Computed values

## K3O6ScY2 [C2/m]
r2SCAN results
hole effective mass along a: 1.7 m_0
hole effective mass along b: 1.8 m_0
hole effective mass perpendicular to the ab plane: 7.2 m_0

## Mg11RhY [C2/m]
r2SCAN results
unscreened plasma frequency: 4.13 eV
rms Fermi velocity ⟨v_F²⟩^(1/2): 5.04 ×10⁵ m/s
bulk resistivity × electron mean free path: 15.9 ×10⁻¹⁶ Ω m²
ω_p,min: 4.01 eV
highest plasma frequency ω_p in any direction: 4.21 eV
best-axis ρλ: 15.4 ×10⁻¹⁶ Ω m²

## Li4(OH)3Cl [P21/m]
r2SCAN results
shear modulus of elasticity: 11.8 GPa
elastic modulus: 30.3 GPa
Poisson's ratio ν: 0.29
crystal density: 1.57 g/cm³
inverse volume compressibility: 22.1 GPa
universal elastic anisotropy (A_U): 0.97

## CoFO4S [P-1]
r2SCAN+U results
shear modulus of elasticity: 24.9 GPa
elastic modulus: 65.7 GPa
Poisson's ratio ν: 0.32
crystal density: 3.44 g/cm³
inverse volume compressibility: 60.4 GPa
universal elastic anisotropy (A_U): 5.5

## Mn2PPt8 [P4/mmm]
r2SCAN results
V_zz(Mn): 0.06 ×10²¹ V/m²
asymmetry parameter η of the Mn EFG tensor: 0.00
Mn NQCC (absolute value): 0.459 MHz
highest pure quadrupole resonance frequency of manganese: 0.138 MHz
V_zz(P): 1.38 ×10²¹ V/m²
asymmetry parameter η of the P EFG tensor: 0.00

## AgAsCu2Te4 [I-42m]
r2SCAN+rVV10 results
mean atoms-in-molecules (AIM) charge on Ag: 0.11 e
mean atoms-in-molecules (AIM) charge on Cu: 0.20 e
mean atoms-in-molecules (AIM) charge on As: 0.03 e
mean atoms-in-molecules (AIM) charge on Te: -0.14 e

## Sr8CuGa2 [C2/m]
r2SCAN results
C44: 16.4 GPa
C55: 8.0 GPa
C66: 17.8 GPa
C15: -2.7 GPa
C25: 0.2 GPa
C35: -2.9 GPa

## BaHg6K [P-6m2]
r2SCAN results
unscreened plasma frequency: 3.72 eV
rms Fermi velocity ⟨v_F²⟩^(1/2): 5.59 ×10⁵ m/s
bulk resistivity × electron mean free path: 21.1 ×10⁻¹⁶ Ω m²
ω_p,min: 3.52 eV
highest plasma frequency ω_p in any direction: 4.10 eV
best-axis ρλ: 18.1 ×10⁻¹⁶ Ω m²

## AlZr8 [I4/mmm]
r2SCAN results
mean atoms-in-molecules (AIM) charge on Zr: 0.16 e
mean atoms-in-molecules (AIM) charge on Al: -1.27 e

## Y3PtZn3Si2 [P-62m]
r2SCAN results
imaginary part of the dielectric constant due to interband transitions at 0.5 eV: 23
imaginary part of the dielectric constant due to interband transitions at 0.75 eV: 29
imaginary part of the dielectric constant due to interband transitions at 1 eV: 28
imaginary part of the dielectric constant due to interband transitions at 1.25 eV: 22
imaginary part of the dielectric constant due to interband transitions at 1.5 eV: 16
imaginary part of the dielectric constant due to interband transitions at 2 eV: 20

## As2BaPdTi [I-4m2]
r2SCAN+SOC results
valence-band spin splitting: 0.00 meV
valence-band linear Rashba/Dresselhaus spin-splitting coefficient: 0.09 eV Å
spin-orbit-induced spin splitting in the conduction band: 21 meV

## Ba2GePtRh [P4/nmm]
r2SCAN results
volume per atom: 28.9 A^3/atom

## IrRuS4 [P2_1/c]
r2SCAN results
saturation magnetisation μ_0M_s: 0.047 T
spin polarization ratio at the Fermi level: 26 %

## AuHfPt [I4mm]
r2SCAN results
electronic density of states N(E_F) with SO coupling: 0.32 per eV per atom

## Y5Ru4Si14 [P21/c]
r2SCAN results
4d-projected local density of states at the Fermi level per eV per yttrium atom: 0.45
4d-projected local density of states at the Fermi level per eV per ruthenium atom: 0.45
3p-projected local density of states at the Fermi level per eV per silicon atom: 0.20

## Nb4P3 [Cmcm]
r2SCAN results
number of 4d electrons per niobium atom in filled states: 4.4
normalized first moment of the occupied Nb 4d projected density of states about E_F: -3.08 eV
number of 3p electrons per phosphorus atom in filled states: 3.5
normalized first moment of the occupied P 3p projected density of states about E_F: -4.58 eV